DFT results

crystal & symmetry & system & method & remark & result \\
\hline
Ga5P3Te3(22-1) slab & Cm & - & DFT-r2SCAN & - & surface energy 0.57 J/m² \\
AsCuFO4Sr & P212121 & - & r2SCAN+U & the magnetic order is undecided & magnetic moment 0.00 μB per atom \\
Al5SnSr5(10-10) slab & P-6m2 & - & DFT-r2SCAN & - & surface energy 0.75 J/m² \\
Y2W2C3 & C2/m & (20-1) surface & DFT-r2SCAN & - & work function 2.54 eV \\